According to ωB97M-V//ωB97X-D3(BJ), the gas-phase dissociative electron attachment e⁻ + BMe2F → BMeF + CH3⁻ (remark: not checked against measurements) has a reaction threshold energy from thermochemistry at 0 K of 4.54 eV. At the RPBE//r²SCAN+rVV10 level, the etch step (*O)SiF3 + COF2(g) → *OCOF + SiF4(g) (COF2 breaking the last Si-O back bond; once the site has reacted with 2 HF) on noncrystalline SiO2 surface with 4.1 OH per 100 Å² (scission of the 1.60 Å bond at the Si with starting bonds Si-F 1.56, 1.57, 1.57 Å and Si-O 1.60 Å, in-plane cell area 1.45 nm²) (remark: not checked against measurements; one patch of a glass that a learned potential made; one site of one small amorphous model; the surface is metastable, as it has a lower form) shows an E_ads of the reactant (negative if bound) of 0.05 eV, an E(separated products) − E(separated reactants) of -0.32 eV, a ΔE on going from isolated reactants to isolated products at the preferred site among those tested of -0.53 eV and an energy of reaction from infinitely separated reactants to surface-bound products prior to desorption of -0.20 eV. At the PBEsol level, (Ca, Hf)-codoped w-AlN with Ca on 25% and Hf on 25% of cation sites (zero stress, one Al24Ca12Hf12N48 special quasirandom structure (SQS), single-domain) (remark: not checked against measurements) shows an e33 of 2.68 C/m2, an e31 of -0.63 C/m2, an e15 of -0.29 C/m2 and an e31,f piezoelectric coefficient of a substrate-clamped film of -2.79 C/m2. According to PBEsol, As substituting for Si at the coincidence interface of C54 TiSi2(001) with Si-terminated 3C-SiC(111) (one solute atom per 0.59 nm², matched at 3:7 surface cells, rotated by 10.7°, SiC strained by 1.6% and 1%, with a the shortest axis and c the longest) (remark: the same calculation in r2SCAN missed its lab check; an idealized interface, with no sites tried inside the SiC; includes a transfer of charge that parted faces wouldn't have) has a free-surface minus interface segregation energy per solute atom (Rice-Wang, negative = embrittling), with the solute on the SiC fracture surface of -0.51 eV. At the RPBE level, a single Ir adatom at a B step (with a triangular microfacet), with Ru in every second site of its edge, of Ir(111) (remark: the same calculation in r2SCAN+rVV10 missed its lab check on barriers; the added element's arrangement is assumed) shows an E_a for hopping on the upper terrace of 0.408 eV, a barrier to adatom hopping along the ascending step edge, on the lower terrace side of 0.827 eV, a step-descent barrier by hopping, from the upper step edge of 0.350 eV, an ES barrier for descent by hopping, E_saddle(step) − E_saddle(terrace) of -0.339 eV, a descent saddle-point energy for the exchange mechanism, relative to the upper-edge adsorption site of 0.595 eV and an Ehrlich–Schwöbel barrier via atomic exchange (saddle-point energy at the step minus that on the terrace) of -0.094 eV. According to r2SCAN, hcp-Ru STGB (10-13)[1-210] with Al solute (0.67 nm² per solute atom) (remark: not checked against measurements; the host has moments that may be an artifact) has an energy change on moving the solute from a substitutional site in bulk Ru to its most stable site on either fracture surface of -1.25 eV. At the ωB97M(2)//PBE0-D3(BJ) level, the gas-phase reaction BMe2(StBu) → BMe2(SH) + Me2C=CH2 (remark: not checked against measurements) shows a ΔH^‡(298 K), single step of 252.8 kJ mol⁻¹. According to HSE06 on r²SCAN+rVV10 geometries, Si:HfO2 in the antipolar Pbca phase, 6.25 cation% Si (-2% biaxial strain relative to the polar phase's (001) plane, lowest-energy orientation for this phase, one Hf30Si2O64 SQS cell) (remark: not checked against measurements) has a calculated E_g (counting any defect levels) of 5.6 eV. According to RPBE ΔSCF on r²SCAN+rVV10 geometries, a C atom (bonded to 3 H and Hf, and to 2 Mo of the surface) of intact adsorbed HfCp2Me2 on 0.5 ML O(3-fold hollow)/Mo(110)-(2×1) (adsorbed at an areal density of 0.89/nm²) (remark: not checked against measurements; at best metastable, as a reacted form is lower) has a core-level C 1s binding-energy shift (relative to C bonded to 3 H and Hf in gaseous HfCp2Me2, after adding the adsorbate-free surface's work function) of 1.07 eV. At the r2SCAN level, an O atom (bonded to 1 In, 1 Ga and 1 Zn; 3.52 Å from the defect) at an O vacancy (charge 0; the missing O was bonded to 2 In and 1 Zn; nearest metals Zn at 1.7 Å, In at 1.8 Å, In at 2.3 Å, Ga at 3.2 Å and Ga at 3.2 Å) in a-InGaZnO4 (cooling rate 270 K/ps) (remark: not checked against measurements; a learned potential made the glass; with the core hole its sign may differ) shows an initial-state O 1s core-level binding energy shift relative to the O average in the defect-free film of -0.39 eV and an O 1s binding energy shift without final-state effects, relative to the same atom in the absence of the defect of -0.02 eV. At the RPBE//r²SCAN+rVV10 level, the etch step (*Si)SiF3 + F(g) → *Si• + SiF4(g) (F• breaking the last Si-Si back bond; once the site has reacted with 2 HF) on Si(110) capped by a monolayer of H, one on each topmost Si (periodic surface cell, 1.25 nm² in area) (remark: not checked against measurements) shows an E_rxn, isolated reactants to isolated products of -6.06 eV, an energy change from the separated reactants to the products as adsorbed, desorption not included of -5.88 eV and a desorption energy (E_des) of the gas-phase product of -0.18 eV. According to HSE06, Si-site Re (ReSi) in alpha-silicon nitride (Wyckoff position 6c, coordinated by 4 N at an average distance of 1.74 Å) (remark: spin-orbit coupling matters here, and is left out; less sure for a partly filled d or f shell; the host's gap may be too narrow) has a (2+/+) defect level above the top of the valence band of 0.53 eV, a (2+/+) defect level below the bottom of the conduction band of 5.60 eV, a (+/0) defect level above the top of the valence band of 2.41 eV, a (+/0) defect level below the bottom of the conduction band of 3.72 eV, a (0/-) defect level above the top of the valence band of 3.60 eV and a (0/-) defect level below the bottom of the conduction band of 2.53 eV.